According to r2SCAN+rVV10, the band of the Si-O stretch of OH bonded to Si (the lower in wavenumber of 2 such; one mode per cell) at the reacting site after the step O-H* + Mo(NtBu)2(NMe2)2 → O-Mo(NtBu)2(NMe2)* + HNMe2 on α-cristobalite SiO2(101) slab bearing 4.9 single silanols (≡Si-OH) per square nanometer of surface (1.6 nm² cell) (remark: not checked against measurements; the product may have lower forms) has an IR band intensity per simulation cell (electric field along the surface normal) of 34 km/mol.